* PdGaF₆ (P-1), neutral F vacancy (V_F) (site 3 of 3), supercell size: 32 atoms: HISS density of states within about 0.4 eV of the Fermi level 0.271 states/eV per atom
* SrScSn (P4/nmm), (1 0 0)-oriented surface, 11.9 Å slab: DFT (PBEsol) surface energy 0.93 J/m²